Simulation summary

According to r2SCAN, Pt in Fm-3m (in shear on (110) along [001], other stresses relaxed) (remark: a lower, probably false magnetic state was set aside; past the first instability in r2SCAN) has a strain energy (at 17.5% shear strain) of 55.4 meV/atom.
At the PBEsol ΔSCF on r²SCAN geometries level, Al_Hf–Si_Hf in monoclinic HfO₂ in P2₁/c, No. 14 (charge -1, atom: Al with 6 O at 1.85 to 2.01 Å, part of the defect) (remark: such values missed their lab check, which had only other elements) shows a core-level Al 2p binding-energy shift (relative to Al on Hf's site at charge -1) of -0.18 eV.
At the RPBE on r²SCAN+rVV10 geometries level, isolated Co atom on defective free-standing ML 1T-SnS₂ (one V_S, upper S sublayer) (remark: not checked against measurements) shows a barrier to pass through the sheet from its deepest site of 2.44 eV.
At the ωB97M-V/SMD//B3LYP-D4 level, the first intermediate in the aqueous cleavage of the Si-O bond of Si(OH)3-OZr(OH)3 (a cluster model of a silicate of Zr) by acid hydrolysis with H3O⁺ (3 further explicit waters, etchant at 1 mol/L, associative path; at this point: adduct) shows a Si-O Wiberg bond order (bond to the leaving group) of 0.60, an intrinsic atomic orbital charge on the central Si of 1.89 e and an intrinsic atomic orbital charge on the leaving O of -0.84 e.
According to transition-state theory on rev-vdW-DF2//r²SCAN+rVV10, the reaction MoO2(acac)2 → MoO(acac)2* + O* (MoO2(acac)2 = bis(acetylacetonato)dioxomolybdenum) at a full inhibitor layer of aniline (bound by aniline → C6H6N* + ½ H2; 2.6 per nm²) on clean Mo(110) surface (surface cell area 1.54 nm², p = 10 Pa) (remark: not checked against measurements; from a constrained structure, not a true saddle; with estimated vibrations) has a Arrhenius activation energy of the reaction from the adsorbed state (250 °C) of 0.92 eV, a log10 of the rate constant of the reaction from the adsorbed state in s⁻¹ (250 °C) of 0.6, a log10 of the reverse rate constant in s⁻¹ (250 °C) of -1.1 and a log10 of the forward rate per site in s⁻¹, ignoring the reverse reaction (250 °C) of -5.1.
According to ωB97M-V//r²SCAN+rVV10, the reaction SiH2Cl2(g) → SiHCl2* + H* (dissociative adsorption) at the two atoms of one dimer (bare Ge and bare Ge) on H-terminated Si(001)-(2×1) except at the reaction site (surface cell area 2.36 nm²) (remark: not checked against measurements) has an adsorption energy before reaction (negative if bound) of -0.55 eV and a reaction energy (from the separated reactants to the product) of -2.05 eV.
According to ωB97M-V//ωB97X-D3(BJ), the gas-phase reaction Al(CH3)3 + Si(OH)3(Si(OH)3) → Al(Si(OH)3)(CH3)2 + Si(OH)3(CH3) (second reactant: a molecular model of an oxygen vacancy, which is an Si-Si bond; surface modeled: silica) (remark: not checked against measurements; another of the model's groups binds in the highest saddle, which may lie too low) has a transition-state enthalpy at 298 K (relative to the separated reactants, singlet path, step 1 of 2) of 21.4 kJ/mol.
At the ωB97M(2) with measured sublimation enthalpies and rev-vdW-DF2's formation energy of the solid level, the reaction Ni(PF3)4(g) + Al(CH3)3(g) + 3/2 H2(g) → NiAl(s) + 4 PF3(g) + 3 CH4(g) (remark: the same calculation in ωB97M-V missed its lab check) shows a reaction enthalpy at 298 K of 0.70 eV.
At the DD-RSH-CAM level, Sb_Mo in molybdenite (MoS₂) in P6₃/mmc, No. 194 (remark: this charge state isn't settled) shows a distance from the Sb atom to its nearest neighbour, S (charge -3) of 2.55 Å and a displacement of the Sb atom from the lattice site (charge -3) of 0.04 Å.
According to harmonic transition-state theory on r²SCAN+rVV10//rev-vdW-DF2, dissociation of adsorbed SiHI₂ into SiI₂* and H* on Si-terminated NbSi₂(101̄2) (remark: the same calculation in rev-vdW-DF2 missed its lab check on barriers) has a log10 of the forward rate constant in s⁻¹ (200 °C) of 11.3, a log10 of the forward rate constant in s⁻¹ (300 °C) of 11.6 and a log10 of the forward rate constant in s⁻¹ (400 °C) of 11.8.
At the PBEsol ΔSCF on r²SCAN+rVV10 geometries level, a C atom (in C5H5Co; bonded to H, 2 C and Co; one of 5 alike) of reacted CoCp(CO)2 (split into C5H5Co (on Ir) and 2 × CO (on Ir)) on clean Ir(111) surface (adsorbed at a surface density of 0.98 × 10¹⁴ per cm²) (remark: its lab check passed, but had no case like this; other products may be lower) shows a core-level C 1s binding energy (from the Fermi level, calibrated to one measured line) of 284.12 eV.
According to optB88-vdW//rev-vdW-DF2, SiH₃SiH₂ on Ni/Si-terminated NiSi(111) with preadsorbed Cp (1.9 nm⁻²) (1.54 nm² surface supercell) (remark: the same calculation in rev-vdW-DF2 missed its lab check on clean surfaces; the clean surface's cell may differ in width) has a change in adsorption energy from the clean surface (positive if weaker) of -0.15 eV.